Na₃Li₃Zn₂NiO₆ in P31m by MN15-L => calculated band gap 0.21 eV
Pb₂GeMgTe₄ in Cmmm by TPSS (remark: doubtful: the gap is so narrow that the bands may be crossed or inverted) => calculated band gap 0.10 eV
eta-AuSn₄ in Ccce, shear strain of +6.75% between the [100] and [010] directions by r2SCAN => calculated band gap 0.00 eV
Cd₃ZnTe₂Se₂ in P1 by mBEEF => calculated band gap 1.31 eV
Cd₃Al₂P₄ in C2/c, same cell size and shape as Ca₃Al₂P₄ by r2SCAN+rVV10 => calculated band gap 0.79 eV
SnTeSe in P-3m1 by HSE06 => calculated band gap 0.00 eV
Ba₂Lu₂Se₅ in Ima2 by r2SCAN => calculated band gap 2.09 eV
TiTaW₃ in Fmm2 by PBEsol => calculated band gap 0.00 eV
Sn4Hg2S3Te3 in Pm by HSE06 => calculated band gap 0.86 eV
TaAl in Pm-3m by HISS => calculated band gap 0.00 eV; vs experimental value: TaAl (phase not stated): band gap 0 eV (metallic, no gap)
K2NaP in P63/mmc by LDA => calculated band gap 0.36 eV
Al6GaP4As3 in R3m by B1WC => calculated band gap 1.86 eV
γ-PbGe₄O₉ by HSE12s => calculated band gap 5.42 eV
Ca2TlGaN2 in P4mm by HSE06 => calculated band gap 0.00 eV
Rb₂MnBr₄ in Fmmm, [001] axis strained by +2%, remaining dimensions unchanged by HSE06 => calculated band gap 4.47 eV
CoN in Fm-3m by r2SCAN => calculated band gap 0.00 eV